Calculated properties

[DD-RSH-CAM] Si2CN4 (Aea2), interstitial Fe (remark: a lower state may be missing; less sure for a partly filled d or f shell; the carriers may be the host's own; a charge may not be stable; this method missed its lab check): transition level (−/3−) above Ev = 6.34 eV, transition level (−/3−) below Ec = 1.12 eV
[ωB97M-V//r2SCAN+rVV10] fluorine-terminated m-ZrO2(-111) with a F surface density of 18.0 nm⁻², reaction Zr* + 4 F* + 2 CH3CN(g) → Zr vacancy + ZrF4(CH3CN)2(g) at a top Zr atom (originally bonded to 6 F; already out on the surface, 6.4 Å from its lattice site), reconstructed surface, 1.33 nm² cell (remark: not checked against measurements; the surface has many rebuilt forms, and lower ones may exist; the surface is metastable, as it has a lower form): overall reaction energy per atom removed = 1.25 eV
[r2SCAN on HSE06 geometries] beta-Si3N4, Pb_{Si} center, charge -1, spin 1/2, about Cs symmetry, nucleus: N with 2 Si at 1.66 Å and 1 Pb at 2.13 Å, 2.13 Å from the atom with the most spin (remark: this charge is never the stable one): e²Qq/h (¹⁴N) = -2.06 MHz, Voronoi spin population of the atom = 0.097 electrons
[PBEsol] clean Rh(111), band of the antisymmetric deformation of CH3 bonded to In (4 modes per cell) at the reacting site after the step InMe3 → InMe2* + Me*, cell covering 1.0 square nanometres (remark: not checked against measurements; the product may have lower forms): absolute IR intensity A per cell (E-field perpendicular to the surface) = 0.2 km/mol
[a mean-field microkinetic model on r2SCAN+rVV10//rev-vdW-DF2 (worse than guessing on published processes)] thermal ALD of Ir on Ir(100) using Ir(CH2CHCH2)3 and H2, doses: 10 Pa for 2 s then 100 Pa for 10 s, with 5 s purges (remark: this model missed its lab check; the model has no sink for the precursor's carbon, so any that stays limits growth): minimum temperature of the ALD window, scanned from 50 to 400 °C = 200 °C
[r2SCAN] monoclinic ZrO2, (Cl_{O} + Si_{Zr}) complex, defect charge -1, O site with CN = 3, host d(O–Zr) = 2.05–2.16 Å (remark: such values missed their lab check): defect-induced change in the 1s binding energy of one oxygen atom 3.2 Å from the center of the defect (initial-state model, relative to the perfect crystal) = -0.68 eV, defect-induced change in the 1s binding energy of one oxygen atom 3.5 Å from the center of the defect (initial-state model, relative to the perfect crystal) = -0.27 eV, defect-induced change in the 1s binding energy of one oxygen atom 3.7 Å from the center of the defect (initial-state model, relative to the perfect crystal) = -0.34 eV, defect-induced change in the 1s binding energy of one oxygen atom 4.1 Å from the center of the defect (initial-state model, relative to the perfect crystal) = -0.40 eV, defect-induced change in the 1s binding energy of one oxygen atom 4.2 Å from the center of the defect (initial-state model, relative to the perfect crystal) = -0.14 eV
[HSE06] monoclinic HfO2 (P21/c), Sc on Hf's site next to a vacancy of O, on the O site with 3 Hf neighbours at a mean 2.08 Å, net spin 1 μB at charge +2 and 0 μB at charge +1 (remark: from an extrapolated curve; such values missed their lab check): ΔE_rel at q = +2, initial geometry q = +1 = 1.16 eV, Huang–Rhys factor on the q = +2 potential energy surface, starting from the q = +1 structure = 35
[PBEsol on HSE06 geometries] α-Al2O3, Ta_{i} center, charge +2, spin 1/2, about Ci symmetry, nucleus: O with 4 Al at 1.88 to 2.20 Å and 1 Ta at 2.11 Å, 2.11 Å from the atom with the most spin, mean of 2 alike (remark: this charge is never the stable one): isotropic ¹⁷O hyperfine constant A_iso = 1.74 MHz, ¹⁷O anisotropic HFCC A_aniso (A∥ = A_iso + 2A_aniso) = -5.68 MHz, Voronoi spin population of the atom = 0.059 electrons